DFT results

Neutral iridium on the zinc site in ZnIrF6 (R-3, No. 148) (supercell of 32 atoms) was studied in SOGGA, where its net spin magnetization integrated over the cell equals 3 Bohr magnetons and its maximum site-projected spin moment equals 0.658 Bohr magnetons.
Within DFT-HSE06, neutral interstitial oxygen in Ti3CrTe8 (R-3m, No. 166) (supercell of 24 atoms) is found to have a net spin magnetization integrated over the cell of 5.697 Bohr magnetons and a maximum site-projected spin moment of 3.324 Bohr magnetons.
A neutral francium monovacancy (8-fold site) in Fr3LuF6 (I4/m, No. 87) (supercell of 30 atoms) was studied in DFT-r2SCAN, where its net spin magnetization integrated over the cell equals 1 Bohr magnetons and its maximum site-projected spin moment equals 0.153 Bohr magnetons.
Within DFT-PBEsol, aluminum-site silicon (site 1 of 2) in ordered AlTa0.5Nb0.5O4 (Cm, No. 8) (1 out of 8) (remark: doubtful) is found to have a net spin magnetization integrated over the cell of 0.332 Bohr magnetons and a maximum site-projected spin moment of 0.051 Bohr magnetons.
Within optB86b-vdW, a neutral tin monovacancy (site 2 of 2) in HfSnO4 (Pmmm, No. 47) (supercell of 24 atoms) is found to have a net spin magnetization integrated over the cell of 3.961 Bohr magnetons and a maximum site-projected spin moment of 0.513 Bohr magnetons.
Within AK13, a neutral iridium self-interstitial in Sr3NiIrO6 (R-3c, No. 167) (supercell of 44 atoms) is found to have a net spin magnetization integrated over the cell of 11 Bohr magnetons and a maximum site-projected spin moment of 1.602 Bohr magnetons.
Within DFT-r2SCAN, silicon-site antimony in magnesium orthosilicate (P-3m1, No. 164) (1 out of 6) is found to have a net spin magnetization integrated over the cell of 1 Bohr magnetons and a maximum site-projected spin moment of 0.248 Bohr magnetons.
Within r²SCAN+rVV10, tungsten-site hafnium in monoclinic nickel(II) tungstate (1 out of 4) (remark: not the ground state) is found to have a net spin magnetization integrated over the cell of 6 Bohr magnetons and a maximum site-projected spin moment of 1.504 Bohr magnetons.
Within rVV10, vanadium-site titanium in V2CdCl6 (C2/m, No. 12) (1 out of 6) (remark: not the ground state) is found to have a net spin magnetization integrated over the cell of 17 Bohr magnetons and a maximum site-projected spin moment of 2.567 Bohr magnetons.
A neutral nitrogen self-interstitial in In3GaAl3N7 (Cm, No. 8) (supercell of 42 atoms) was studied in MS0, where its net spin magnetization integrated over the cell equals 1 Bohr magnetons and its maximum site-projected spin moment equals 0.302 Bohr magnetons.
A neutral Br vacancy (site 2 of 2) in K4HClBr2 (P2/m) (32-atom cell) was studied in r²SCAN+D3(BJ), where its net spin magnetization integrated over the cell equals 1 Bohr magnetons and its maximum site-projected spin moment equals 0.018 Bohr magnetons.
Within PBEsol+U, a neutral H interstitial in BaTiF5 (C2/c) (42-atom cell) is found to have a net spin magnetization integrated over the cell of 5 Bohr magnetons and a maximum site-projected spin moment of 0.920 Bohr magnetons.